Computed values

According to r2SCAN (VASP, relaxed), Se for Si in plane 3 (site 1, with 1 Ge and 3 Si as neighbours) at a contact of amorphous Ti0.33(Si,Ge)0.67 on Si0.5Ge0.5, sample 3 has an energy change on segregation from the bulk of -0.409 eV, an n-SBH change of -0.574 eV and a dopant-induced volume change of 0.499 Å3.

At the r2SCAN (VASP, relaxed) level, the Ga_Si defect coordinated to 1 Ge and 3 Si at site 1 in plane 4 of Si0.5Ge0.5/a-Ti0.50(Si,Ge)0.50 junction sample 4 shows an energy change on segregation from the bulk of -0.342 eV, an n-SBH change of 0.517 eV and a dopant-induced volume change of 0.0889 Å3.

According to r2SCAN (our DFT code, on VASP's structure), B for Si in plane 1 (site 3, with 2 Ti and 3 Si as neighbours) at a contact of amorphous Ti0.50Si0.50 on Si, sample 15 has an energy change on segregation from the bulk of -0.419 eV and an n-SBH change of -0.0622 eV.

According to PET-MAD (a learned potential, unrelaxed), As for Si in plane 3 (site 1, with 3 Ge and 1 Si as neighbours) at a contact of amorphous Ti0.50(Si,Ge)0.50 on Si0.5Ge0.5, sample 7 has an energy change on segregation from the bulk of -0.188 eV.

According to r2SCAN (VASP, unrelaxed), the selenium dopant replacing silicon at film site 4, next to 6 Ti and 1 Si atoms, in sample 6 of an amorphous Ti0.50Si0.50 contact to silicon has an energy change on segregation from the bulk of -2.98 eV and an n-SBH change of -0.100 eV.

At the PET-MAD (a learned potential, unrelaxed) level, silicon contacted by amorphous Mo0.33Si0.67 (sample 2) with In in place of Si at site 4 of plane 2 (4 neighboring Si atoms) shows an energy change on segregation from the bulk of -0.427 eV.

At the HSE06 with spin–orbit coupling level, In for Si in plane 4 (site 1, with 4 Si as neighbours) at a contact of amorphous Ti0.50Si0.50 on Si, sample 11 shows an energy change on segregation from the bulk of -0.951 eV and an n-SBH change of 0.456 eV.

At the PET-MAD (a learned potential, unrelaxed) level, the carbon dopant replacing silicon at film site 1, next to 1 Ti and 3 Si atoms, in sample 4 of an amorphous Ti0.50Si0.50 contact to silicon shows an energy change on segregation from the bulk of -0.35 eV.

According to r2SCAN (VASP, relaxed), S for Ge in plane 2 (site 1, with 4 Ge as neighbours) at a contact of amorphous Ti0.50Ge0.50 on Ge, sample 1 has an energy change on segregation from the bulk of -0.907 eV, an n-SBH change of -0.323 eV and a dopant-induced volume change of -0.108 Å3.

According to r2SCAN (VASP, relaxed), B_Si in the film at the a-Ti0.50(Si,Ge)0.50/Si0.5Ge0.5 interface (sample 17, site 8, neighbors: 7 Ti, 1 Ge, 1 Si) has an energy change on segregation from the bulk of 0.363 eV, an n-SBH change of 0.0937 eV and a dopant-induced volume change of 1.04 Å3.

According to PET-MAD (a learned potential, unrelaxed), the tin dopant replacing silicon at film site 12, next to 8 Ti and 1 Si atoms, in sample 1 of an amorphous Ti0.62Si0.38 contact to silicon has an energy change on segregation from the bulk of 1.12 eV.

According to r2SCAN (VASP, relaxed), the As-for-Si substitution in layer 2 of a-Ti0.50Si0.50/Si interface sample 17 (site 4, NN: 3 Ti + 3 Si) has an energy change on segregation from the bulk of -0.683 eV, an n-SBH change of -0.195 eV and a dopant-induced volume change of 3.34 Å3.